Calculations on Sr-site-substituted SrTiO3 in the perovskite structure (4 Ba per 8 f.u.) (one quasi-random cell, (111) film at +2% biaxial strain, space group Cc) with DFT-LDA (remark: not checked against measurements; for one orientation of the dopants) yield a strain energy relative to the stress-free cell of 49.2 meV per formula unit and a mean in-plane stress (positive if tensile) of 6.3 GPa.
With r²SCAN+rVV10, we obtain for Al-doped anatase TiO2 with 2 Al substituting for Ti and 1 oxygen vacancy per 8 formula units (lowest arrangement found, (101) film at +2% biaxial strain, space group P-1) (remark: not checked against measurements; for one orientation of the dopants) a strain energy relative to the stress-free cell of 19.8 meV per formula unit and a mean in-plane stress (positive if tensile) of 4.9 GPa.
Calculations on perovskite-structured SrTiO3 ((001) film clamped to the lattice of SrMoO3, space group Ima2) with DFT (PBEsol) (remark: not checked against measurements) yield a strain energy relative to the stress-free cell of 16.2 meV per formula unit, a mean in-plane stress (positive if tensile) of 3.1 GPa and an imposed biaxial strain (positive if tensile) of 1.50 %.
Calculations on rutile-structured TiO2 with 2 aluminum substituted for titanium and 1 missing oxygen atom per 16 formula units (lowest arrangement found, (110) film at -1% biaxial strain, space group Fmm2) with DFT (PBEsol) (remark: not checked against measurements; the rutile cell can't hold a distortion that may lower it; for one orientation of the dopants) yield a strain energy relative to the stress-free cell of 9.4 meV per formula unit and a mean in-plane stress (positive if tensile) of -5.0 GPa.
Calculations on the rutile phase of TiO2 ((111) film strained 50% of the way to the lattice of SnO2, space group Cc) with DFT-LDA (remark: not checked against measurements) yield a strain energy relative to the stress-free cell of 49.4 meV per formula unit, a mean in-plane stress (positive if tensile) of 8.9 GPa, a strain imposed on the film's plane through the basal lattice constant (positive if tensile) of 1.90 % and a strain imposed on the film's plane through lattice constant c (positive if tensile) of 4.67 %.
Calculations on perovskite-structured SrZrO3 (coherent (001) layer, biaxial misfit strain um = 0%, Pnma phase) with r²SCAN+rVV10 (remark: not checked against measurements) yield a strain energy relative to the stress-free cell of 0.2 meV per formula unit and a mean in-plane stress (positive if tensile) of 0.1 GPa.
Calculations on perovskite CaZrO3 ((001) film at +3% biaxial strain, space group Cc) with DFT (PBEsol) (remark: not checked against measurements) yield a strain energy relative to the stress-free cell of 108.7 meV per formula unit and a mean in-plane stress (positive if tensile) of 5.6 GPa.
Calculations on the anatase phase of TiO2 ((001) film, +0.5% epitaxial strain, I41/amd structure) with DFT (PBEsol) (remark: not checked against measurements) yield a strain energy relative to the stress-free cell of 1.4 meV per formula unit and a mean in-plane stress (positive if tensile) of 1.4 GPa.
With r²SCAN+rVV10, we obtain for TiO2 in the rutile structure with Si occupying 1 of the Ti sites in 8 formula units (P1 phase, epitaxially strained in the (110) plane to match RuO2) (remark: not checked against measurements; for one orientation of the dopants) a strain energy relative to the stress-free cell of 131.1 meV per formula unit, a mean in-plane stress (positive if tensile) of 11.3 GPa, a strain imposed on the film's plane through the basal lattice constant (positive if tensile) of -1.61 % and a strain imposed on the film's plane through lattice constant c (positive if tensile) of 6.33 %.
With DFT (PBEsol), we obtain for anatase TiO2:Si (1 Si_Ti per 8 f.u.) ((101)-oriented film under +2% biaxial strain, space group Cm) (remark: not checked against measurements) a strain energy relative to the stress-free cell of 24.0 meV per formula unit and a mean in-plane stress (positive if tensile) of 5.7 GPa.
Calculations on rutile TiO2 with 1 Ge for Ti in 8 formula units ((101) film clamped to the lattice of MoO2, space group P1) with DFT (PBEsol) (remark: not checked against measurements) yield a strain energy relative to the stress-free cell of 99.7 meV per formula unit, a mean in-plane stress (positive if tensile) of 9.7 GPa, a strain imposed on the film's plane through the basal lattice constant (positive if tensile) of 5.89 % and a strain imposed on the film's plane through lattice constant c (positive if tensile) of -5.55 %.
Calculations on TiO2 in the rutile structure with Zr occupying 1 of the Ti sites in 8 formula units (biaxially strained (001) film, ε = +2%, space group C2) with DFT-LDA (remark: not checked against measurements) yield a strain energy relative to the stress-free cell of 27.3 meV per formula unit and a mean in-plane stress (positive if tensile) of 6.5 GPa.